First-principles data

We ran DFT (r2SCAN) on Cr3 Ni1 P4 (Pm, No. 6) and found that its net moment is 0.3 μB per atom.
We ran DFT (LDA) on Co1 Fe5 Rh2 (I4/mmm, No. 139) (-0.75% biaxial strain in the (001) plane) and found that its density of states within about 0.2 eV of the Fermi level is 0.916 states/eV per atom, its spin polarisation near the Fermi level is -40.89 %, its largest spin moment on one atom is 2.784 μB, its energy relative to the unstrained cell is 1.166 meV/atom and its mean in-plane stress, positive in tension is -1.936 GPa.
We ran MACE-MPA-0 (machine-learned potential) on As1 C2 Se1 Ti4 (P-6m2, No. 187) and found that its lowest optical phonon at the zone centre (negative if imaginary) is 117.3 cm⁻¹.
When KGeBiI6 (P312) is calculated with DFT-PBEsol, the energy of formation is -0.8 eV per atom.
We ran r2SCAN+SOC on Ge2 Ir1 La1 Mg1 (C2, No. 5) (remark: doubtful: it includes the strain energy of another functional's geometry) and found that its energy relative to the I-4m2 order is 16.77 meV/atom.
We ran DFT-PBEsol on ZrGaNi6 (P4/mmm) and found that its bulk modulus is 198 GPa.
When Pt1 S6 Ta1 W1 (Cm, No. 8) is calculated with DFT (LDA) (remark: doubtful: the average over energy may be far from the value at the Fermi level itself, and can even change the other way), the density of states within about 0.2 eV of the Fermi level is 0.421 states/eV per atom.
When C1 In2 Ir2 Ni4 (P4/mmm, No. 123) is calculated with rSCAN, the density of states within about 0.2 eV of the Fermi level is 0.382 states/eV per atom.
We ran MACE-MPA-0 (machine-learned potential) on Al1 Cd3 O6 Sc1 (R3m, No. 160) and found that its shear modulus (Hill average) is 29.92 GPa, its Young's modulus (Hill average) is 83.12 GPa, its elastic constant C11 is 163.8 GPa, its elastic constant C12 is 92.91 GPa, its elastic constant C13 is 96.01 GPa and its elastic constant C33 is 248.7 GPa.
When rutile SnO2 (P42/mnm, No. 136) (-0.8% uniaxial strain along [110]) is calculated with rigid-ion Morse (force field), the energy relative to the unstrained cell is 0.945 meV/atom and the uniaxial stress, positive in tension is -3.187 GPa.
When C20H17ClN2O4 (P1, No. 1) is calculated with DD-PBE0, the calculated band gap is 5.4 eV.
We ran DFT (r2SCAN) on Co2 Fe3 Ni5 (P3m1, No. 156) and found that its density of states within about 0.2 eV of the Fermi level is 0.903 states/eV per atom, its spin polarisation near the Fermi level is -70.78 % and its largest spin moment on one atom is 2.725 μB.
We ran hybrid DFT (HSE06) on As2 Ca1 Mg1 Rb2 (P-4m2, No. 115) and found that its volume is 32 Å³ per atom.
When In5GaN5As (Cm) (-2% biaxial strain in the (001) plane) is calculated with DFT (r2SCAN), the lattice constant a is 13.20 Å, the lattice constant b is 3.506 Å, the lattice constant c is 8.708 Å, the density is 6.732 g/cm³, the mean distance to the nearest neighbour is 2.141 Å and the shortest distance from Ga to its first shell of neighbours is 2.006 Å.
When C4 Hf2 Ta1 V3 (P-3m1, No. 164) is calculated with DFT-PBEsol, the energy of formation is -0.5 eV per atom.
We ran r2SCAN+rVV10 on Cl2 Hg1 O2 Pb2 (C2/m, No. 12) (+2.4% biaxial strain in the (010) plane) and found that its volume is 22 Å³ per atom.
We ran PET-OMat-S (machine-learned potential) on Hf1 P2 Ti3 (I4mm, No. 107) and found that its volume is 15 Å³ per atom.
When Cr1 Ir3 (P63/mmc, No. 194) (+2.25% uniaxial strain along [0001]) is calculated with DFT (r2SCAN) (remark: doubtful), the orbital moment of the most magnetic element is 0.072 μB, the energy relative to the unstrained cell is 11.09 meV/atom and the uniaxial stress, positive in tension is 11.03 GPa.
We ran DFT (r2SCAN) on Cu7Pb (Fm-3m) and found that its density is 10.21 g/cm³, its mean distance to the nearest neighbour is 2.656 Å, its lattice constant a is 7.513 Å and its mean distance from the Pb site to its 12 nearest neighbours is 2.656 Å.
When Cr2Pt9Cu (I4/mmm) (I4/mmm order with 67% unlike pairs) is calculated with MACE-MPA-0 (machine-learned potential), the shear modulus (Hill average) is 94.29 GPa, the Young's modulus (Hill average) is 249.7 GPa, the highest zone-centre vibration of the computed cell is 217.2 cm⁻¹, the energy relative to the P4/mmm order is 2.781 meV/atom, the Poisson's ratio (Hill average) is 0.324 and the longitudinal speed of sound in a polycrystal is 4.514 km/s.
When O3 Si1 Zn1 (R3c, No. 161) is calculated with DFT-PBEsol, the calculated smallest direct gap is 3.666 eV.
We ran DFT (r2SCAN) on B3 Ga4 P7 (Imm2, No. 44) and found that its hole mass (harmonic mean over directions) is 0.253 m_e.
We ran DFT-PBEsol on La1 O4 Sr1 V1 (Cmcm, No. 63) and found that its volume is 13 Å³ per atom.
When NbZr5N5 (C2/m) is calculated with DFT (r2SCAN), the density of states within about 0.4 eV of the Fermi level is 0.417 states/eV per atom.
We ran hybrid DFT (HSE06) on F6 Ga1 Sc1 (R-3, No. 148) and found that its calculated smallest direct gap is 9.181 eV.
We ran DFT-PBEsol on TaCoPtAl5 (Pmm2) (on the lattice of TaCoNiAl5) and found that its bulk modulus is 185 GPa.
When Br3 C2 N1 (Cmc21, No. 36) (at 3 GPa) is calculated with rVV10, the hole mass (harmonic mean over directions) is 1.071 m_e.
When Co1 Ga1 Ni2 O6 (R3, No. 146) (+3% biaxial strain in the (0001) plane) is calculated with DFT (r2SCAN), the volume is 9 Å³ per atom.
We ran hybrid DFT (HSE06) on NaCaP (F-43m) and found that its calculated band gap is 2.6 eV.
When Co2 Mo1 Pt1 (I4/mmm, No. 139) is calculated with MACE-MPA-0 (machine-learned potential), the lowest optical phonon at the zone centre (negative if imaginary) is 129.3 cm⁻¹.
When SbP5 (Cm) is calculated with r2SCAN+rVV10, the calculated band gap is 0.0 eV.
When B-Ta2O5 (-2% biaxial strain in the (100) plane) is calculated with CHGNet 0.3.0 (machine-learned potential), the energy relative to the unstrained cell is 6.884 meV/atom and the mean in-plane stress, positive in tension is -4.556 GPa.